First-principles data

trigonal GdYAg2O4 (P-3m1), 155Gd Mössbauer resonance by DFT-r2SCAN → isomer shift against a source in SmPd3 (Gd) 0.51 mm/s, quadrupole coupling (Gd) 9.95 mm/s, field gradient Vzz (Gd) 22.6 ×10²¹ V/m², field gradient's asymmetry (Gd) 0.00
ScPdGe (Pnma) by DFT-r2SCAN → volume 17.2 Å³/atom
CsTlCuF6 (Imma) by DFT-r2SCAN → sizes of spin moments (with spin-orbit coupling, Cu) 0.75 μB
CeHgBr6 (P-31m) by r²SCAN+SOC → valence spin splitting 0.00 meV, valence spin splitting coefficient α 0.00 eV Å, conduction spin splitting 0.00 meV, conduction spin splitting coefficient α 0.00 eV Å
PbLa2Br2 (R-3m) by r²SCAN+rVV10 shifted to the HSE06 gap → computed onset above band gap 0.33 eV, onset of direct absorption at 10 per μm 0.89 eV, direct absorption at 589 nm 21 per μm, efficiency of an ideal solar cell 0.5 μm thick by direct absorption 11.5 %
orthorhombic TiV5Mo6 (Immm) by DFT-r2SCAN → states at the Fermi level 0.88 per eV per atom
orthorhombic Nb2Cr4Si5 (Ibam) by DFT-r2SCAN → largest spin moment within a sphere 1.73 μB, best other order less best altermagnet -25 meV per magnetic atom
tetragonal Y2Co4AlGe3 (P-4m2) by DFT-r2SCAN → formation energy -0.48 eV/atom
orthorhombic LiFeP3O9 (P2_12_12_1) by r²SCAN+U → shear modulus 40.1 GPa, Young's modulus 102 GPa, Poisson ratio 0.28, density 3.15 g/cm³, hydrostatic bulk modulus 76.5 GPa, universal anisotropy index 0.44
monoclinic Sc3SbSe2 (C2/c) by DFT-r2SCAN → states at the Fermi level 0.52 per eV per atom
monoclinic Ru2Rh (C2/m) by DFT-r2SCAN → electrons per atom (filled shells, Ru 4d) 7.1, band centre from the Fermi level (filled shells, Ru 4d) -3.29 eV, electrons per atom (filled shells, Rh 4d) 8.1, band centre from the Fermi level (filled shells, Rh 4d) -3.47 eV
orthorhombic V2RuIr5 (Pbam) by DFT-r2SCAN → interband ε2 (3 eV) 30, interband ε2 (5 eV) 9.4